Within DFT (PBEsol), a sheet of PbI2 is found to have a mean in-plane Young's modulus of the sheet of 13.35 N/m. A sheet of Ga2SeS was studied in PBE+D3(BJ), where its mean in-plane Young's modulus of the sheet equals 71.14 N/m. A sheet of BAs was studied in PET-MAD-S 1.6+D3(BJ) (machine-learned potential), where its mean in-plane Young's modulus of the sheet equals 120.9 N/m. A sheet of NbTe2 was studied in SevenNet-l3i5 (machine-learned potential), where its mean in-plane Young's modulus of the sheet equals 30.68 N/m. Within PET-OMat-S (machine-learned potential), a sheet of VS2 is found to have a mean in-plane Young's modulus of the sheet of 83.32 N/m. A sheet of HfSSe was studied in DFT (PBE), where its mean in-plane Young's modulus of the sheet equals 71.49 N/m. Within r2SCAN meta-GGA, a sheet of Pb2NBr is found to have a mean in-plane Young's modulus of the sheet of 42.19 N/m. A sheet of SnZrS4 was studied in optB88-vdW, where its mean in-plane Young's modulus of the sheet equals 58.90 N/m. Within WC, a sheet of MoTe2 is found to have a mean in-plane Young's modulus of the sheet of 84.82 N/m. Within DFT-LDA, a sheet of Si is found to have a mean in-plane Young's modulus of the sheet of 70.14 N/m. Within PET-OMAD-S (machine-learned potential), a sheet of SnO is found to have a mean in-plane Young's modulus of the sheet of 22.19 N/m. Within r2SCAN meta-GGA, a sheet of PbSb2Te4 is found to have a mean in-plane Young's modulus of the sheet of 78.50 N/m. A sheet of ZrSSe was studied in DFT-LDA, where its mean in-plane Young's modulus of the sheet equals 72.01 N/m. Within SevenNet-0 (machine-learned potential), a sheet of AlN is found to have a mean in-plane Young's modulus of the sheet of 109.7 N/m. Within r2SCAN meta-GGA, a sheet of Sb (remark: doubtful: it relaxed to a cell whose proportions differ from the given one's by over 8%) is found to have a mean in-plane Young's modulus of the sheet of 24.49 N/m. Within PET-OMAD-S (machine-learned potential), a sheet of SnS2 is found to have a mean in-plane Young's modulus of the sheet of 63.13 N/m. A sheet of Ge was studied in DFT (PBEsol), where its mean in-plane Young's modulus of the sheet equals 52.83 N/m. A sheet of WS2 was studied in MS2, where its mean in-plane Young's modulus of the sheet equals 150.6 N/m. Within DFT (PBE), a sheet of BiSbS3 is found to have a mean in-plane Young's modulus of the sheet of 71.58 N/m. Within PET-OMat-S (machine-learned potential), a sheet of CdBr2 is found to have a mean in-plane Young's modulus of the sheet of 21.55 N/m. Within r2SCAN meta-GGA, a sheet of GeSb2Te4 is found to have a mean in-plane Young's modulus of the sheet of 94.57 N/m. A sheet of GaInS2 was studied in SevenNet-0 (machine-learned potential), where its mean in-plane Young's modulus of the sheet equals 51.40 N/m. Within PET-OMAD-S (machine-learned potential), a sheet of MgO is found to have a mean in-plane Young's modulus of the sheet of 177.9 N/m. A sheet of Bi2OSe2 was studied in DFT (PBE), where its mean in-plane Young's modulus of the sheet equals 151.2 N/m.